Simulation summary

Formula  Symmetry  Case  Method  Result
Hf2 S1 Se7 Ta2  P3m1  neutral Hf monovacancy (site 1 of 2), 36-atom cell, from the pure elements  r2SCAN+D3(BJ)  formation energy 7.35 eV
Bi1 Br6 Rh1  C2  -  DFT (LDA)  calculated energy band gap 1.11 eV
Mg2NiAg  Fm-3m  Au substituting for Ag, 1 in 8  DFT-PBEsol  electronic density of states near the Fermi level (within about 0.4 eV) 0.421 states/eV per atom
Ge1 Mg3 P4 Rb2  C222  Si dopant on a P site, 1 in 16  vdW-DF2  total magnetic moment per cell 1 μB; largest single-site spin moment (m_max) 0.510 μB